- La3YAu4Pb4 (C2/m): optB86b-vdW density of states within about 0.4 eV of the Fermi level 0.455 states/eV per atom